{"compound": "Ca6Pd5Zn", "space_group": "Immm, No. 71", "method": "r²SCAN", "ħω_p (intraband, unscreened) [eV]": 4.80, "minimum unscreened ħω_p over polarizations [eV]": 4.71, "lowest plasmon frequency [eV]": 9.71, "localised surface plasmon Q factor (−ε1/ε2) for 633 nm light": 1.4, "opaque-surface solar absorptance α_sol [%]": 30, "visible light transmission (VLT) through a 10 nm film [%]": 47}
{"compound": "PaPd6In", "space_group": "P4/mmm, No. 123", "method": "r²SCAN", "ħω_p (intraband, unscreened) [eV]": 2.11, "minimum unscreened ħω_p over polarizations [eV]": 1.44, "lowest plasmon frequency [eV]": 10.40, "opaque-surface solar absorptance α_sol [%]": 44, "visible light transmission (VLT) through a 10 nm film [%]": 15, "bandwidth of hyperbolic dispersion [eV]": 0.00}
{"compound": "Sr2Ag3In4Al", "space_group": "P-4m2, No. 115", "method": "r²SCAN", "ħω_p (intraband, unscreened) [eV]": 5.25, "minimum unscreened ħω_p over polarizations [eV]": 4.28, "lowest plasmon frequency [eV]": 10.76, "localised surface plasmon Q factor (−ε1/ε2) for 633 nm light": 0.52, "opaque-surface solar absorptance α_sol [%]": 34, "visible light transmission (VLT) through a 10 nm film [%]": 35}
{"compound": "HfTa3Cr8", "space_group": "P3m1", "method": "r²SCAN", "ħω_p (intraband, unscreened) [eV]": 3.00, "lowest plasmon frequency [eV]": 21.40, "opaque-surface solar absorptance α_sol [%]": 38, "visible light transmission (VLT) through a 10 nm film [%]": 10, "bandwidth of hyperbolic dispersion [eV]": 0.00, "mean imaginary part of the interband dielectric function from 800 to 2500 nm": 44}
{"compound": "Sc2Zn3In3", "space_group": "Pmmm", "method": "r²SCAN", "ħω_p (intraband, unscreened) [eV]": 5.45, "minimum unscreened ħω_p over polarizations [eV]": 5.19, "lowest plasmon frequency [eV]": 12.69, "localised surface plasmon Q factor (−ε1/ε2) for 633 nm light": 0.01, "opaque-surface solar absorptance α_sol [%]": 38, "visible light transmission (VLT) through a 10 nm film [%]": 16}
{"compound": "Eu2SiN3", "space_group": "Cmce", "method": "r²SCAN", "ħω_p (intraband, unscreened) [eV]": 1.00, "minimum unscreened ħω_p over polarizations [eV]": 0.69, "opaque-surface solar absorptance α_sol [%]": 80, "visible light transmission (VLT) through a 10 nm film [%]": 72, "bandwidth of hyperbolic dispersion [eV]": 0.00, "mean imaginary part of the interband dielectric function from 800 to 2500 nm": 2.1}
{"compound": "Ni6Zn5In", "space_group": "Immm, No. 71", "method": "r²SCAN", "ħω_p (intraband, unscreened) [eV]": 6.10, "minimum unscreened ħω_p over polarizations [eV]": 5.14, "lowest plasmon frequency [eV]": 13.42, "localised surface plasmon Q factor (−ε1/ε2) for 633 nm light": 0.69, "opaque-surface solar absorptance α_sol [%]": 38, "visible light transmission (VLT) through a 10 nm film [%]": 39}
{"compound": "Y4Cu2AgAl", "space_group": "R-3m, No. 166", "method": "r²SCAN", "ħω_p (intraband, unscreened) [eV]": 3.44, "minimum unscreened ħω_p over polarizations [eV]": 3.30, "lowest plasmon frequency [eV]": 12.11, "localised surface plasmon Q factor (−ε1/ε2) for 633 nm light": 0.06, "opaque-surface solar absorptance α_sol [%]": 45, "visible light transmission (VLT) through a 10 nm film [%]": 36}
{"compound": "HfZrNi4", "space_group": "F-43m", "method": "r²SCAN", "ħω_p (intraband, unscreened) [eV]": 3.22, "lowest plasmon frequency [eV]": 11.37, "localised surface plasmon Q factor (−ε1/ε2) for 633 nm light": 0.49, "opaque-surface solar absorptance α_sol [%]": 35, "visible light transmission (VLT) through a 10 nm film [%]": 20, "mean imaginary part of the interband dielectric function from 800 to 2500 nm": 54}
{"compound": "Sr2LaPd9", "space_group": "P63/mmc, No. 194", "method": "r²SCAN", "ħω_p (intraband, unscreened) [eV]": 2.69, "minimum unscreened ħω_p over polarizations [eV]": 2.62, "lowest plasmon frequency [eV]": 8.70, "localised surface plasmon Q factor (−ε1/ε2) for 633 nm light": 0.09, "opaque-surface solar absorptance α_sol [%]": 43, "visible light transmission (VLT) through a 10 nm film [%]": 24}
{"compound": "La2MgAs2", "space_group": "P4/mbm, No. 127", "method": "r²SCAN+rVV10", "ħω_p (intraband, unscreened) [eV]": 1.61, "lowest plasmon frequency [eV]": 13.28, "opaque-surface solar absorptance α_sol [%]": 58, "visible light transmission (VLT) through a 10 nm film [%]": 31, "bandwidth of hyperbolic dispersion [eV]": 0.00, "mean imaginary part of the interband dielectric function from 800 to 2500 nm": 8.3}
{"compound": "Sr4InO5", "space_group": "I4, No. 79", "method": "r²SCAN", "ħω_p (intraband, unscreened) [eV]": 1.80, "minimum unscreened ħω_p over polarizations [eV]": 0.62, "lowest plasmon frequency [eV]": 1.50, "threshold photon energy ħω_ib for interband absorption [eV]": 3.01, "extent of the optically clear region above the plasmon energy [eV]": 1.51, "opaque-surface solar absorptance α_sol [%]": 79}
{"compound": "Ba2Mg4AlGe3", "space_group": "P-4m2, No. 115", "method": "r²SCAN", "ħω_p (intraband, unscreened) [eV]": 3.57, "minimum unscreened ħω_p over polarizations [eV]": 0.84, "lowest plasmon frequency [eV]": 11.75, "opaque-surface solar absorptance α_sol [%]": 52, "visible light transmission (VLT) through a 10 nm film [%]": 28, "bandwidth of hyperbolic dispersion [eV]": 0.15}
{"compound": "PdGa4Al", "space_group": "I4/mcm", "method": "r²SCAN", "ħω_p (intraband, unscreened) [eV]": 4.65, "minimum unscreened ħω_p over polarizations [eV]": 3.48, "lowest plasmon frequency [eV]": 15.00, "localised surface plasmon Q factor (−ε1/ε2) for 633 nm light": 0.23, "opaque-surface solar absorptance α_sol [%]": 30, "visible light transmission (VLT) through a 10 nm film [%]": 9}
{"compound": "YHfNi2P2", "space_group": "P63/mmc, No. 194", "method": "r²SCAN", "ħω_p (intraband, unscreened) [eV]": 3.86, "minimum unscreened ħω_p over polarizations [eV]": 3.20, "lowest plasmon frequency [eV]": 18.32, "opaque-surface solar absorptance α_sol [%]": 54, "visible light transmission (VLT) through a 10 nm film [%]": 44, "bandwidth of hyperbolic dispersion [eV]": 0.00}
{"compound": "Cu3SiO4", "space_group": "I-42m", "method": "r²SCAN", "ħω_p (intraband, unscreened) [eV]": 0.96, "minimum unscreened ħω_p over polarizations [eV]": 0.72, "opaque-surface solar absorptance α_sol [%]": 84, "visible light transmission (VLT) through a 10 nm film [%]": 91, "mean imaginary part of the interband dielectric function from 800 to 2500 nm": 3.7}